Calculated properties

* Mn2IrCo (C2/m), +1% biaxial strain in the (001) plane: PET-OMat-S (machine-learned potential) (remark: not the ground state) energy relative to the unstrained cell 1.768 meV/atom, mean in-plane stress, positive in tension 1.993 GPa
* SnGeO4 (Cmmm), +1.2% uniaxial strain along [010]: PET-OMat-S (machine-learned potential) energy relative to the unstrained cell 1.745 meV/atom, uniaxial stress, positive in tension 4.058 GPa
* tetragonal SrLaGaO4 (strontium lanthanum gallate) (I4mm), uniaxial ε_[110] = +2%, ε_⊥ = 0: WC energy relative to the unstrained cell 3.931 meV/atom, uniaxial stress, positive in tension 4.596 GPa
* monoclinic ordered In0.375Ga0.625N (Pm), under biaxial strain of +1.5% in the (001) plane, other dimensions fixed: PBEsol energy relative to the unstrained cell 6.490 meV/atom, mean in-plane stress, positive in tension 5.452 GPa
* Hg2SeS (P-4m2), -1.2% biaxial strain in the (100) plane: SevenNet-l3i5 (machine-learned potential) energy relative to the unstrained cell 1.695 meV/atom, mean in-plane stress, positive in tension -0.784 GPa
* rhombohedral ordered Hf0.4Ti0.6N (R-3m), -1% isotropic strain within the (0001) plane: CHGNet 0.3.0 (machine-learned potential) energy relative to the unstrained cell 1.567 meV/atom, mean in-plane stress, positive in tension -2.426 GPa
* monoclinic intermetallic RhPt2Pd2Au3 (P2/m), -2% isotropic strain within the (001) plane: PET-OMat-S (machine-learned potential) energy relative to the unstrained cell 11.07 meV/atom, mean in-plane stress, positive in tension -5.762 GPa
* LiNbO3-type lithium metatantalate, -2.4% isotropic strain within the (11-20) plane: PBEsol energy relative to the unstrained cell 12.11 meV/atom, mean in-plane stress, positive in tension -7.793 GPa
* tetragonal intermetallic HfCoGa5 (P4/mmm), +0.5% isotropic strain within the (001) plane: MACE-MPA-0 (machine-learned potential) energy relative to the unstrained cell 0.437 meV/atom, mean in-plane stress, positive in tension 0.865 GPa
* monoclinic ordered Ge0.5Si2.5N4 (Pm), uniaxial strain ε = -1.5% along [001]: GFN1-xTB (tight binding) energy relative to the unstrained cell 1.783 meV/atom, uniaxial stress, positive in tension -3.247 GPa
* hexagonal Sn6SiO8 (P6_3mc), under biaxial strain of -2.4% in the (0001) plane, other dimensions fixed: PBEsol energy relative to the unstrained cell 7.581 meV/atom, mean in-plane stress, positive in tension -2.675 GPa
* wurtzite cadmium(II) selenide, uniaxial strain ε = +3% along [0001]: optB88-vdW energy relative to the unstrained cell 4.730 meV/atom, uniaxial stress, positive in tension 1.668 GPa
* trigonal Sn2Si6C7Ge (P3m1), under biaxial strain of +2.4% in the (0001) plane, other dimensions fixed: PET-MAD-S 1.6 (machine-learned potential) energy relative to the unstrained cell 18.19 meV/atom, mean in-plane stress, positive in tension 8.996 GPa
* Bi2Te3 (dibismuth tritelluride), nanosheet, -0.5% equibiaxial in-plane strain: PET-OMat-S+D3(BJ) (machine-learned potential) energy relative to the unstrained cell 0.308 meV/atom, mean in-plane stress, positive in tension -0.302 N/m
* tetragonal SmSbTe (P4/nmm), shear strain of +0.75% between the [110] and [001] directions: PET-OMat-S (machine-learned potential) energy relative to the unstrained cell 0.142 meV/atom, shear stress 0.214 GPa
* monoclinic Ga5In2As2Sb5 (Cm), -1% isotropic strain within the (100) plane: PET-OMat-S (machine-learned potential) energy relative to the unstrained cell 1.724 meV/atom, mean in-plane stress, positive in tension -0.928 GPa